Calculated properties

Crystal  Space group  Theory  Result
IrRu₄La₂B₄  Fmmm  r2SCAN  nearest-neighbour bond length d(Ru–B) 2.13 Å; nearest-neighbour bond length d(Ir–B) 2.23 Å; nearest-neighbour bond length d(La–Ru) 3.09 Å
ordered Zr₀.₅Ti₀.₅Bi₂  I422  r2SCAN+rVV10  nearest-neighbour bond length d(Zr–Ti) 3.03 Å; nearest-neighbour bond length d(Ti–Bi) 3.07 Å
Ru₂YGeP  I4mm  r2SCAN  nearest-neighbour bond length d(Ru–P) 2.31 Å; nearest-neighbour bond length d(Ru–Ge) 2.44 Å; nearest-neighbour bond length d(Y–Ru) 3.12 Å
AgScY₂C  P4/mmm  r2SCAN  nearest-neighbour bond length d(Sc–C) 2.22 Å; nearest-neighbour bond length d(Y–C) 2.47 Å; nearest-neighbour bond length d(Y–Ag) 3.32 Å
Y3Mg3CuAgAu  P-6  r2SCAN  nearest-neighbour bond length d(Mg–Cu) 2.72 Å; nearest-neighbour bond length d(Mg–Au) 2.95 Å; nearest-neighbour bond length d(Mg–Ag) 2.96 Å; nearest-neighbour bond length d(Y–Au) 3.03 Å
Li2PrTbO2Se2  P4mm  r2SCAN  nearest-neighbour bond length d(Tb–O) 2.26 Å; nearest-neighbour bond length d(Pr–O) 2.35 Å; nearest-neighbour bond length d(Li–Se) 2.52 Å
Al₂Ti₆Ge  P6̄2m  r2SCAN  nearest-neighbour bond length d(Ti–Ge) 2.56 Å; nearest-neighbour bond length d(Ti–Al) 2.69 Å
Ca₃AgCs₄F₁₂  Im3̄m  r2SCAN  nearest-neighbour bond length d(Ag–F) 2.24 Å; nearest-neighbour bond length d(Ca–F) 2.25 Å; nearest-neighbour bond length d(Cs–F) 3.18 Å
Ta₂YK₃O₈  P3̄m1  r2SCAN  nearest-neighbour bond length d(Ta–O) 1.80 Å; nearest-neighbour bond length d(Y–O) 2.25 Å; nearest-neighbour bond length d(K–O) 2.47 Å
RhNi₃Li₂O₈  C2/m  r2SCAN+U  nearest-neighbour bond length d(Ni–O) 1.87 Å; nearest-neighbour bond length d(Li–O) 1.90 Å; nearest-neighbour bond length d(Rh–O) 1.96 Å
K3Sr2NpS6  C2/m  r2SCAN+rVV10  nearest-neighbour bond length d(Np–S) 2.64 Å; nearest-neighbour bond length d(Sr–S) 2.97 Å; nearest-neighbour bond length d(K–S) 3.12 Å
PaAsTe  I4/mmm  r2SCAN+rVV10  nearest-neighbour bond length d(Pa–As) 2.88 Å; nearest-neighbour bond length d(Pa–Te) 3.22 Å